The (100) surface plane of tetragonal HgZnI4 (space group I41cd) was studied in r2SCAN, where its E_vac − E_VBM equals 6.26 eV. Within r2SCAN, the (113) surface plane of orthorhombic RuGaAl (space group Fdd2) (remark: may be polar) is found to have a surface energy per unit area of 1.93 J/m^2. Within phonons at Γ and the response to a field (r2SCAN+rVV10), cubic ZnCo2Se4 (space group Fd-3m) (temperature: 600, bands: hse06, carriers: electrons, doping: 19) is found to have an AMSET input static dielectric constant ε_0 of 15.4 and an effective polar optical phonon energy of 20 meV. double perovskite Cs2NaBiF6 was studied in HSE06, where its computed minimum direct energy gap equals 6.68 eV.